{"compound": "amorphous-phase InGaZnO4", "system": "O atom (bonded to 2 In, 1 Ga and 1 Zn; 2.81 Å from the defect) at interstitial H (charge +1; as a hydroxyl; nearest metals Ga at 2.5 Å, In at 2.7 Å, In at 2.8 Å, Ga at 3.1 Å and In at 3.1 Å)", "method": "HSE06 on r²SCAN geometries", "remark": "such values missed their lab check; a learned potential made the glass", "quadrupole coupling C_Q of ¹⁷O [MHz]": 2.39}